{"formula": "BiInSe₃", "sg": "R3m", "xc": "SCAN+rVV10", "direction-averaged hole mass m_h (harmonic mean) [m_0]": 0.472}
{"formula": "ScInB2O6", "sg": "R-3", "xc": "r²SCAN", "direction-averaged hole mass m_h (harmonic mean) [m_0]": 1.560}